Simulation summary

clean Ge(111)-2×2 with adatoms, reaction Si3H8(g) → SiH(SiH3)2* + H* (dissociative adsorption; SiH(SiH3)2 goes to the Ge rest atom and H to the Ge adatom) at an adatom and the nearest rest atom (bare Ge and bare Ge), 1.66 nm² cell by HSE06-D3(BJ)//r2SCAN+rVV10 (remark: not checked against measurements) -> adsorption energy of the reactant before it reacts (negative values mean binding) -0.70 eV, reaction energy relative to the separated reactants -0.70 eV
gallium mononitride, iron atom occupying a gallium lattice site neighboring a beryllium atom occupying a gallium lattice site, charge 0, spin 3, about C1 symmetry, nucleus: Ga with 4 N at 1.93 to 1.95 Å, 5.52 Å from the atom with the most spin by DFT-HSE06 (remark: a state with opposed spins is lower; not HSE06's ground state; the isotropic part lacks core polarization) -> smallest-magnitude principal value of the ⁶⁹Ga hyperfine tensor -15.8 MHz, ⁶⁹Ga principal hyperfine coupling constant (second largest in magnitude) -16.1 MHz, principal value of A(⁶⁹Ga) with the greatest magnitude -16.3 MHz